According to rev-vdW-DF2//r2SCAN+rVV10, the reaction [C2H3O2]* + Mo(PhEt)2 → [C2H3O2]Mo(PhEt)* + PhEt (Mo(PhEt)2 = bis(ethylbenzene)molybdenum) at a full inhibitor layer of acetic acid (bound by AcOH → C2H3O2* + ½ H2; 7.4 per nm²) on clean W(110) surface (1.48 nm² surface unit cell) (remark: not checked against measurements) has a reaction energy from the separated reactants to the adsorbed products of 1.46 eV and a ΔE_r for non-interacting reactants going to non-interacting products of 1.45 eV.
According to r2SCAN+rVV10, the etch step (*N)3Si(NH2) + HF(g) + H2O(g) → (*N)3SiF + H2O(g) + NH3(g) (HF replacing NH2, with H2O as the proton's relay) on amorphous Si3N4 with 4.3 NH2 and 4.3 NH per nm² (at the Si that starts bonded to N at 1.72, N at 1.75, N at 1.77 and N at 1.77 Å, whose 1.72 Å bond breaks, 1.16 nm² cell) (remark: one patch of a glass that a learned potential made; one site of one small amorphous model; the saddle covers only a later part of the step; the surface is metastable, as it has a lower form) has a Si-F distance at the transition state (a bond that the reaction forms) of 1.68 Å, a O-H distance at the transition state (a bond that the reaction forms) of 0.97 Å, a N-H distance at the transition state (a bond that the reaction forms) of 1.01 Å, a scissile F–H bond length in the transition structure of 1.90 Å, a scissile O–H bond length in the transition structure of 3.50 Å and a scissile Si–N bond length in the transition structure of 2.43 Å.
At the r2SCAN ΔSCF level, a Ga atom (neighbours O at 1.82, 1.82 and 1.91 Å; H at 1.54 Å; nearest metal In at 3.01 Å; 1.54 Å from the defect) at interstitial H (charge -1; as H on metal; nearest metals Ga at 1.5 Å, Ga at 2.5 Å, In at 2.6 Å, In at 3.0 Å and In at 3.1 Å) in amorphous 2:2:1 indium-gallium-zinc oxide (remark: not checked against measurements; a learned potential made the glass; usually not the lowest form at this charge; includes a lasting rearrangement of the glass; without the cell's charged background, about 0.2 eV higher per unit of positive charge) shows a Ga 2p core-level shift (CLS) from the mean Ga binding energy in the pristine film of -0.08 eV.
At the r2SCAN+rVV10 level, parallel bilayer WS2 on the sliding pathway with initial state AbA BcB and final state AbA CaC (anion sites in capitals, lowest plane first, at a biaxial strain of +2%) (remark: not checked against measurements) shows a peak shear stress between the layers of 445 MPa, a single-layer 2D elastic constant C11 of 138.0 N/m and a single-layer 2D elastic constant C12 of 31.2 N/m.
At the transition-state theory on ωB97M-V//r2SCAN+rVV10 level, the reaction SiH3Cl(g) → SiH2Cl* + H* (dissociative adsorption; SiH2Cl goes to the Ge atom and H to the Si atom) at the two atoms of one dimer (bare Si and bare Ge) on otherwise H-passivated Si(001)-2×1 surface (surface cell area 2.36 nm²) (remark: r2SCAN+rVV10 missed its lab check on barriers) shows a log rate (base 10, s⁻¹ per free site) with the gas at 1 Torr as the initial state, at 400 °C of 2.8, a log rate (base 10, s⁻¹ per free site) with the gas at 1 Torr as the initial state, at 600 °C of 2.6, a log rate (base 10, s⁻¹ per free site) with the gas at 1 Torr as the initial state, at 800 °C of 2.5, a log rate (base 10, s⁻¹ per free site) with the gas at 1 Torr as the initial state, at 1000 °C of 2.5, a base-10 logarithm of the rate constant (s⁻¹) at 400 °C, with the adsorbed state as the initial state of 10.2 and a base-10 logarithm of the rate constant (s⁻¹) at 600 °C, with the adsorbed state as the initial state of 10.7.
According to B2GP-PLYP-D3(BJ)//ωB97X-D3(BJ), the gas-phase ion-pair formation e⁻ + Si(vinyl)Cl2 → SiCl2⁻ + C2H3⁺ + e⁻ (remark: not checked against measurements) has an E_th (thermochemical, 0 K) of 9.84 eV.
According to PBEsol, La diffusing interstitially in diamond cubic elemental silicon (space group Fd-3m, No. 227) (path: the lowest for long-range travel, charge +3) (remark: a change of spin could lower the barrier; the same calculation in r2SCAN missed its lab check) has a migration volume (positive if pressure raises the barrier) of -0.7 Å3, a strain derivative of the migration barrier for biaxial strain in the (001) plane (tensile positive), minimum over orientations of -46 meV/%, a highest slope of migration energy vs. tensile biaxial strain in the (001) plane among hop orientations of 31 meV/%, a lower limit over orientations of the slope of hopping barrier versus tensile strain, uniaxial loading along [110] of -83 meV/% and a (∂E_m/∂ε)_max over orientations, uniaxial stress along [110], tension positive of 49 meV/%.
According to B3LYP-D4/C-PCM, the second transition state in the aqueous cleavage of the Si-O bond of Si(NHSiH3)2(OH)-OSiH3 (a cluster model of silicon oxynitride) by HF with H3O⁺ (3 further explicit waters, etchant at 1 mol/L, its parts already together, associative path; at this point: H transfer) has a length of the Si–O bond to the leaving group of 1.647 Å and a magnitude of the imaginary wavenumber of 912 cm⁻¹.
At the r2SCAN level, an O atom (bonded to 1 In, 1 Ga and 1 Zn; 3.91 Å from the defect) at interstitial H (charge +1; as a hydroxyl; nearest metals Zn at 2.4 Å, Ga at 2.5 Å, Zn at 2.7 Å, Zn at 3.3 Å and Zn at 3.3 Å) in amorphous InGaZnO4 of low density (4.75 g/cm³) (remark: such values missed their lab check; a learned potential made the glass; includes a lasting rearrangement of the glass) shows a ¹⁷O C_Q of 6.18 MHz and a quadrupolar asymmetry parameter η_Q of 0.33.
According to r2SCAN, P42/nmc-phase Hf0.5Zr0.5O2 with 3.12% Si cation substitution and uncompensated vacancies on 3.12% of the O sites (0 GPa, Zr16Hf15SiO62 quasirandom supercell, single configuration) (remark: the same calculation in r2SCAN+rVV10 missed its lab check; the tetragonal cell is distorted, and is tetragonal only on average) has an average clamped static dielectric constant of 34.7, a minimum principal value of the static relative permittivity tensor at fixed strain of 19.5, an ε_2^S (static, ε_1^S ≤ ε_2^S ≤ ε_3^S, principal values) of 39.4 and a highest principal component of the static clamped-strain permittivity of 45.1.
According to ωB97M-V/SMD//B3LYP-D4 with 12 explicit outer waters, aqueous complex formation ([Hf(OH)2(H2O)6]^2+ + C4H6O6 = [Hf(C4H4O6)(H2O)6]^2+ + 2 H2O) (ligand, in any protonation state: L-tartrate) (remark: not checked against measurements, and ωB97M-V/SMD's mean absolute error on binding constants is 1.8 log units) has a decimal logarithm of the equilibrium constant K at 25 °C of 8.7 and a Δ_rG° at 25 °C of -49.4 kJ mol⁻¹.
According to LAK on r2SCAN geometries, an In atom (neighbours O at 2.07, 2.10, 2.13, 2.19, 2.20 and 2.30 Å; nearest metal In at 3.17 Å; 2.67 Å from the defect) at interstitial H (charge 0; as H on metal; nearest metals Ga at 1.9 Å, Ga at 2.5 Å, In at 2.7 Å, Ga at 2.7 Å and In at 2.7 Å) in indium gallium oxide (amorphous, 1 In per 1 Ga) (remark: a learned potential made the glass; this form is never the stable one in HSE06) has a s contribution to the local spin moment in the PAW sphere of -0.002 electrons, a spin-up minus spin-down p occupancy of the atom's PAW sphere of -0.002 electrons and a d-orbital spin population in the atom's PAW sphere of 0.000 electrons.
At the RPBE level, Cl replacing Mo at the (112)[1-10] STGB in C11b MoSi2 (0.82 nm² per solute atom) (remark: not checked against measurements; the solute relaxes over 1 Å off that site) shows a solute segregation energy to the energetically preferred site from a substitutional site in bulk MoSi2 (negative if bound) of -1.96 eV.
According to HSE06, a Sb dopant on an Al site in B3 aluminum monophosphide has a nearest-neighbour Sb–P distance, charge state +2 of 2.48 Å, a Sb displacement from the ideal lattice site, charge state +2 of 0.04 Å, a nearest-neighbour Sb–P distance, charge state +1 of 2.54 Å, a Sb displacement from the ideal lattice site, charge state +1 of 0.09 Å, a nearest-neighbour Sb–P distance, charge state 0 of 2.56 Å and a Sb displacement from the ideal lattice site, charge state 0 of 0.49 Å.
According to ωB97M-V/SMD//B3LYP-D4, the fifth intermediate in the aqueous cleavage of the Si-N bond of Si(NH2)3-N(SiH3)2 (a cluster model of silicon nitride) by H3PO4 (3 further explicit waters, etchant at 1 mol/L, associative path; at this point: adduct) has a Wiberg bond index of the Si–N bond to the leaving group of 0.44, an IAO net charge q(Si) of the central atom of 1.72 e and an IAO charge q(N) of the leaving atom of -1.09 e.
According to HSE06 (partly with r2SCAN force constants) + T-matrix and Boltzmann transport, a Co dopant on a Si site in 4H-carborundum (4H, Si(h) site, charge state -2, 3 unpaired electrons, free-carrier scattering neglected, defect concentration 1×10²⁰ cm⁻³) (remark: the same calculation in r2SCAN missed its lab check on dopants that give free carriers; the defect's scattering is probably a little low; leaves out scattering by the defect's spin or reorientation; from a small supercell, whose images affect the defect strongly) has a mean defect-induced phonon scattering rate at 2 THz of 0.19 ns⁻¹, a mean defect-induced phonon scattering rate at 3 THz of 1.4 ns⁻¹, a mean defect-induced phonon scattering rate at 4 THz of 8.1 ns⁻¹, a mean defect-induced phonon scattering rate at 6 THz of 330 ns⁻¹, a mean defect-induced phonon scattering rate at 8 THz of 94 ns⁻¹ and a mean defect-induced phonon scattering rate at 12 THz of 90 ns⁻¹.
According to rev-vdW-DF2, an ordered monolayer of the thiol C2H6S (R-SH → RS* + H*, R = ethyl, H* on a surface anion) on pristine m-HfO2(-111) (1-molecule cell, 2.29 molecules/nm²) has a mean number of adsorbate–substrate bonds of 2 per molecule and a mean molecule–substrate sulfur–hafnium bond distance of 2.73 Å.
According to RPBE, elemental ruthenium (space group P6_3/mmc, No. 194) (uniaxial strain ε_zz, z ⊥ (0001), ε_xx = ε_yy = ε_xy = 0) has a true stress in tension at 1.2% strain of 6.91 GPa, a true stress in tension at 3% strain of 16.1 GPa and a true stress in tension at 6% strain of 28.5 GPa.
According to unimolecular rate theory on PBE0-D3(BJ), gaseous SiO (10 Pa in a N2 background of 100 Pa) (remark: the same calculation in ωB97M-V missed its lab check on main-group rates) has a log10 of an upper bound on the summed rates of all one-step unimolecular decomposition channels in s⁻¹ at 100 °C of -98.6, a log10 of an upper bound on the summed rates of all one-step unimolecular decomposition channels in s⁻¹ at 200 °C of -76.3, a log10 of an upper bound on the summed rates of all one-step unimolecular decomposition channels in s⁻¹ at 300 °C of -61.9 and a log10 of an upper bound on the summed rates of all one-step unimolecular decomposition channels in s⁻¹ at 400 °C of -51.7.
According to r2SCAN+rVV10, the reaction O-H* + AlEt3 → O-AlEt2* + C2H6 (first ligand exchange) on hydroxylated (0001) surface of α-Al2O3 with a bridging OH density of 15.3 nm⁻² (surface cell area 1.37 nm²) has a zero-point vibrational contribution to the activation energy out of the adsorbed precursor state of -0.10 eV, a difference in zero-point energy between the transition state and the separated reactants of -0.09 eV, a ΔZPE_ads before reaction of 0.00 eV and a ΔZPE of reaction (separated reactants → separated products) of 0.03 eV.
According to B2GP-PLYP-D3(BJ)//ωB97X-D3(BJ), the gas-phase dissociative electron attachment e⁻ + TaCl4(OAc) → TaCl4 + OAc⁻ (remark: not checked against measurements) has an E_th (thermochemical, 0 K) of 1.29 eV.
According to r2SCAN+rVV10, Ru(EtCp)2 adsorbed on bare Mo(110) (molecular adsorption, coverage 0.89 nm⁻²) (remark: partly dissociated, with a bond stretched by over 18%) has a Q_Bader(adsorbate), net of -1.94 e and a ΔΦ_ads of -1.49 eV.
At the LDA level, wurtzite-phase AlN in which 12.5% of the cations are replaced by magnesium and 12.5% by hafnium, with the substituents filling entire cation columns along the polar axis (Al36Mg6Hf6N48 periodic cell, no epitaxial constraint, relaxed lattice) shows an open-circuit LA velocity along c, v_L^D of 8.40 km/s.
According to r2SCAN+rVV10, a gain peak (mostly the O-H stretch of hydrogen-bonded OH bonded to Ge) in the infrared difference spectrum (after less before, reacting groups only, field normal to the surface, 20 cm-1 line width) of the step O-H* + Hf(NEtMe)4 → O-Hf(NEtMe)3* + HNEtMe on Ge(100)-2×1 saturated with one OH and one H per dimer (OH groups aligned on one side of the row) (1.3 nm² supercell) (remark: the product may have lower forms) has a vibrational frequency in the harmonic approximation of 3241 cm⁻¹.
At the r2SCAN+rVV10//rev-vdW-DF2 level, CO* -> C* + O* on Si-terminated TaSi2(10-12) (remark: the same calculation in rev-vdW-DF2 missed its lab check) shows a reaction barrier measured from the adsorbed reactant of 1.12 eV and an energy of the activated complex relative to the reactant in the gas phase of -0.38 eV.
At the LAK on r2SCAN geometries level, an O atom (bonded to 3 In and 1 Zn at 1.99 to 2.27 Å) in amorphous 3:1:1 indium-gallium-zinc oxide (melt-quench model no. 4, without defects) (remark: such values missed their lab check; a learned potential made the glass) shows a ¹⁷O C_Q of -3.10 MHz.
At the PBE0-D3(BJ)/SMD//B3LYP-D4 level, HF-induced splitting of Zr(OH)3-OZr(OH)3 (ZrO2 model cluster) at its Zr–O bond under aqueous conditions (3 additional explicit H₂O, etchant at 1 mol L⁻¹, path starting with binding of the new group at the metal center) (remark: this method missed its lab check; includes the metal's uptake of water; the metal may hold too few waters; forms with a further bridge, which can be much lower, were left out) shows a Gibbs free energy of association of the separated reactants into the reactant complex at 25 °C of -48.0 kJ mol⁻¹, a G_rel of the 1st TS (forming Zr–F bond, 25 °C, zero at separated reactants) of -28.1 kJ mol⁻¹, a Gibbs free energy change from the separated reactants to the bond-intact intermediate bearing a new non-water ligand on the metal center at 25 °C of -94.0 kJ mol⁻¹, a Gibbs free energy of TS2 (Zr–O bond cleavage) relative to the separated reactants at 25 °C of -49.0 kJ mol⁻¹ and a Gibbs free energy of the product complex relative to the separated reactants at 25 °C of -68.7 kJ mol⁻¹.
According to harmonic transition-state theory on optB88-vdW//rev-vdW-DF2, the reaction IrF6* + SiI3* → IrF5* + SiFI3* on Si-terminated IrSi(011) (axes b < a < c) (remark: the same calculation in rev-vdW-DF2 missed its lab check on barriers; only an estimate, as no saddle converged) has a log₁₀(k_1/s⁻¹), forward step, per site with θ = 1 for each adsorbed reactant, T = 200 °C of -21.0, a log₁₀(k_1/s⁻¹), forward step, per site with θ = 1 for each adsorbed reactant, T = 300 °C of -15.0, a log₁₀(k_1/s⁻¹), forward step, per site with θ = 1 for each adsorbed reactant, T = 400 °C of -10.7 and a log10(k_rev/s⁻¹) at 300 °C, per site at unit coverages of -23.3.
At the HSE06 on r2SCAN+rVV10 geometries level, Ba-doped polar orthorhombic ZrO2 (Pca2₁) with Ba on 3.12% of cation sites and charge-compensating vacancies on 1.56% of O sites ((111) film with ε_xx = ε_yy = +2% in the film plane, one Zr31BaO63 SQS supercell, all polar units switched together via the tetragonal phase) (remark: not checked against measurements; the reversed state isn't stable) shows a kinetic barrier to reach the tetragonal polymorph of 21.7 meV per formula unit.
According to RPBE, Al (space group Fm-3m) (under a constant hydrostatic pressure of 4 GPa, in tension along [111], other stresses relaxed, stress and strain counted from the hydrostatic state) (remark: past the first instability in r2SCAN) has a true stress in tension at 17.5% strain of 12.0 GPa, a true stress in tension at 20% strain of 12.7 GPa, a true stress in tension at 22.5% strain of 13.2 GPa, a true stress in tension at 25% strain of 13.6 GPa, a true stress in tension at 27.5% strain of 13.9 GPa and a true stress in tension at 30% strain of 14.1 GPa.
According to B2GP-PLYP-D3(BJ)//ωB97X-D3(BJ), the gas-phase dissociative ionization e⁻ + AlH2(OiPr) → AlH(OiPr) + H⁺ + 2 e⁻ (remark: not checked against measurements) has an E_th (thermochemical, 0 K) of 17.08 eV.
According to PBEsol, antipolar orthorhombic (Pbca) HfO2 doped with 9.38 cat.% Be, charge-compensated by oxygen vacancies on 4.69% of the O sites (0 GPa, Hf29Be3O61 quasirandom supercell, single configuration) (remark: not checked against measurements) has a shortest pseudocubic lattice parameter of 4.997 Å, an intermediate-length cell edge in the pseudocubic setting of 5.060 Å and a longest pseudocubic lattice constant of 5.191 Å.